{"compound": "chalcopyrite CuBS2", "system": "uniaxially strained by +3% along [001]", "method": "PET-MAD-S 1.6+D3(BJ) (machine-learned potential)", "E_strain [meV/atom]": 4.562, "stress along the uniaxial loading direction (positive for tension) [GPa]": 3.554}
{"compound": "Al3NP2", "space_group": "P-4m2", "system": "uniaxially strained by +3% along [001]", "method": "DFT (r2SCAN)", "E_strain [meV/atom]": 4.331, "stress along the uniaxial loading direction (positive for tension) [GPa]": 2.968}
{"compound": "beta-silicon carbide", "system": "biaxially strained by +1.5% in the (110) plane, cell otherwise fixed", "method": "Tersoff (force field)", "E_strain [meV/atom]": 8.198, "⟨σ∥⟩ (tension positive) [GPa]": 8.663}
{"compound": "Al2BP2As", "space_group": "P3m1", "system": "-0.5% (0001) biaxial strain", "method": "PET-MAD-S 1.6+D3(BJ) (machine-learned potential)", "E_strain [meV/atom]": 0.590, "⟨σ∥⟩ (tension positive) [GPa]": -1.056}
{"compound": "MgAg2SiSe4", "space_group": "I-42m", "system": "-3% uniaxial strain along [001]", "method": "DFT (r2SCAN)", "E_strain [meV/atom]": 2.217, "stress along the uniaxial loading direction (positive for tension) [GPa]": -0.914}
{"compound": "SiGe", "space_group": "P6_3mc", "system": "biaxially strained by +1% in the (10-10) plane, cell otherwise fixed", "method": "DFT-LDA", "E_strain [meV/atom]": 2.754, "⟨σ∥⟩ (tension positive) [GPa]": 2.094}
{"compound": "ScIn2AlN4", "space_group": "R-3m", "system": "biaxially strained by +3.6% in the (0001) plane, cell otherwise fixed", "method": "OFR2", "E_strain [meV/atom]": 41.77, "⟨σ∥⟩ (tension positive) [GPa]": 15.55}
{"compound": "B2 CoGa", "space_group": "Pm-3m", "system": "-1% uniaxial strain along [001]", "method": "DFT (r2SCAN)", "E_strain [meV/atom]": 0.581, "stress along the uniaxial loading direction (positive for tension) [GPa]": -1.560}
{"compound": "2H-WS2", "space_group": "P63/mmc", "system": "+2.25% uniaxial strain along [11-20], other dimensions held", "method": "r2SCAN+D3(BJ)", "E_strain [meV/atom]": 6.760, "stress along the uniaxial loading direction (positive for tension) [GPa]": 5.329}
{"compound": "Al5P4Sb", "space_group": "I-4", "system": "-3% (001) biaxial strain", "method": "GFN1-xTB (tight binding)", "E_strain [meV/atom]": 12.86, "⟨σ∥⟩ (tension positive) [GPa]": -3.285}
{"compound": "AgIr7", "space_group": "P4/mmm", "system": "-1% (110) biaxial strain", "method": "PET-OMat-S (machine-learned potential)", "E_strain [meV/atom]": 4.285, "⟨σ∥⟩ (tension positive) [GPa]": -4.723}
{"compound": "Sn2PtS3Se3", "space_group": "P3m1", "system": "uniaxially strained by -2.4% along [0001]", "method": "PET-OMat-S+D3(BJ) (machine-learned potential)", "E_strain [meV/atom]": 1.042, "stress along the uniaxial loading direction (positive for tension) [GPa]": -0.630}
{"compound": "AgAlSe2", "space_group": "P3m1", "system": "+0.5% uniaxial strain along [1-100]", "method": "MACE-MPA-0 (machine-learned potential)", "E_strain [meV/atom]": 0.075, "stress along the uniaxial loading direction (positive for tension) [GPa]": 0.227}
{"compound": "MgZnO2", "space_group": "Pmn2_1", "system": "biaxially strained by +1.6% in the (001) plane, cell otherwise fixed", "method": "MACE-MPA-0 (machine-learned potential)", "E_strain [meV/atom]": 5.086, "⟨σ∥⟩ (tension positive) [GPa]": 3.828}
{"compound": "AcAgOSe", "space_group": "P4/nmm", "system": "+1.5% biaxial strain in the (110) plane", "method": "r2SCAN+D3(BJ)", "E_strain [meV/atom]": 3.517, "⟨σ∥⟩ (tension positive) [GPa]": 1.750}
{"compound": "Ca2Cd3Se4Te", "space_group": "Cm", "system": "uniaxially strained by +2.25% along [100]", "method": "optB88-vdW", "E_strain [meV/atom]": 2.840, "stress along the uniaxial loading direction (positive for tension) [GPa]": 1.509}
{"compound": "Pt2Cu5Ni", "space_group": "I4/mmm", "system": "-1% (100) biaxial strain", "method": "EAM (force field)", "E_strain [meV/atom]": 2.135, "⟨σ∥⟩ (tension positive) [GPa]": -2.966}
{"compound": "TiGeO4", "space_group": "Cmmm", "system": "uniaxially strained by -1.5% along [001]", "method": "DFT (r2SCAN)", "E_strain [meV/atom]": 3.123, "stress along the uniaxial loading direction (positive for tension) [GPa]": -6.794}
{"compound": "alpha-tin selenide", "system": "+6.75% shear deformation between [010] and [100]", "method": "optB88-vdW", "E_strain [meV/atom]": 2.359, "shear stress [GPa]": 0.448}
{"compound": "Cs2MoO2S2", "space_group": "C2/c", "system": "-3.6% biaxial strain in the (001) plane, other dimensions held", "method": "r2SCAN+D3(BJ)", "E_strain [meV/atom]": 12.39, "⟨σ∥⟩ (tension positive) [GPa]": -2.209}
{"compound": "YTaAs", "space_group": "I4/mmm", "system": "+0.75% (001) biaxial strain", "method": "HSEsol", "E_strain [meV/atom]": 2.065, "⟨σ∥⟩ (tension positive) [GPa]": 2.103}
{"compound": "IrSbP", "space_group": "P2_1/c", "system": "+3% (001) biaxial strain", "method": "DFT (PBEsol)", "E_strain [meV/atom]": 36.23, "⟨σ∥⟩ (tension positive) [GPa]": 9.961}
{"compound": "lonsdaleite germanium", "system": "+0.8% (0001) biaxial strain", "method": "DFT (r2SCAN)", "E_strain [meV/atom]": 1.304, "⟨σ∥⟩ (tension positive) [GPa]": 1.342}
{"compound": "Sr3Ti2SnO9", "space_group": "P-3m1", "system": "uniaxially strained by -2.4% along [11-20]", "method": "SevenNet-l3i5 (machine-learned potential)", "E_strain [meV/atom]": 5.440, "stress along the uniaxial loading direction (positive for tension) [GPa]": -5.698}